rock-salt scandium monosulfide; HISS; D(E) averaged from about 0.4 eV below to about 0.4 eV above EF 0.410 states/eV per atom
cubic CaSiO3 perovskite (Pm-3m); r2SCAN meta-GGA; calculated width of the largest electronic gap close to EF 4.801 eV; calculated energy separation between the highest filled and lowest empty states 4.801 eV
monoclinic MgV2O2F6 (C2), neutral F interstitial, supercell size: 33 atoms; HSE06 hybrid DFT (remark: doubtful); calculated width of the largest electronic gap close to EF 0.851 eV
tetragonal Mg7Sc (I4/mmm), neutral Mg on the Sc site, supercell size: 72 atoms; HSE06 hybrid DFT; D(E) averaged from about 0.4 eV below to about 0.4 eV above EF 0.438 states/eV per atom
MoPt2SiGe2 (Pmc21), (110) surface, 9.9 Å film; r2SCAN meta-GGA; WF 4.8 eV
hexagonal HfZr5N6 (P-6m2), neutral vacant N site (site 1 of 3), supercell size: 48 atoms; r2SCAN meta-GGA; mean outward displacement of first-shell atoms from the defect site 0.039 angstrom; largest displacement of a host atom 0.059 angstrom
trigonal Zr2TiRe8Al (P3m1); DFT-LDA (remark: doubtful: it includes the strain energy of another functional's geometry); formation energy per atom -0.2 eV atom⁻¹
trigonal K2AlF6 (P-3m1); HSE06 hybrid DFT (remark: doubtful: a missing or small moment may come from starting with too little spin, or none); calculated E_gap 0.0 eV
RbMnBr3 (P63/mmc); HISS (remark: not the ground state); elastic constant C11 24.96 GPa; elastic constant C12 8.86 GPa; elastic constant C13 4.55 GPa; elastic constant C33 38.70 GPa; elastic constant C44 -3.02 GPa; largest on-site spin moment 4.685 μ_B; vs experiment: ordered moment = 3.6 μB (CsNiCl3 type, for Mn, extrapolated to 0 K, neutron diffraction)
tetragonal InSn3Se4 (P4/mmm), neutral vacant Se site (next to 6 Sn), 32-site supercell, all Δμ = 0 relative to the elemental phases; optPBE-vdW (remark: doubtful: it includes the strain energy of another functional's geometry); defect formation energy 1.8 eV
tetragonal Pt2CuAl2 (P4/mbm), Fe on the Pt site, site fraction 1/12; r²SCAN+rVV10; ΔE_sub 2.4 eV
IrCo6Pt (P-6m2), neutral Co vacancy (site 1 of 2), 24-atom cell; HSE06 hybrid DFT; D(E) averaged from about 0.4 eV below to about 0.4 eV above EF 0.329 states/eV per atom; spin polarization near the Fermi level -38.24 %; largest on-site spin moment 2.244 μ_B